Computed values

Compound & Case & Theory & Remark & Energy of the conduction valley at Γ relative to the band edge (undoped host) [eV] & Change on doping in the energy of the conduction valley at Γ relative to the band edge [eV] & Energy of the conduction valley at 0.81 of the way from Γ to X relative to the band edge (undoped host) [eV] & Change on doping in the energy of the conduction valley at 0.81 of the way from Γ to X relative to the band edge [eV] \\
\hline
crystalline germanium (Fd-3m) doped to 1.4×10²¹ cm⁻³ with substitutional indium (3.12 atomic percent) & periodic array of neutral dopants, at the undoped r2SCAN lattice, no spin-orbit coupling, conduction band edge taken at L & HSE06 on r2SCAN geometries & not checked against measurements & -0.047 & 0.011 & 0.323 & -0.024 \\
crystalline germanium (Fd-3m) doped to 1.4×10²¹ cm⁻³ with substitutional aluminum (3.12 atomic percent) & periodic array of neutral dopants, at the undoped r2SCAN lattice, no spin-orbit coupling, conduction band edge taken at L & TASK on r2SCAN geometries & not checked against measurements & -0.077 & 0.066 & 0.439 & -0.068 \\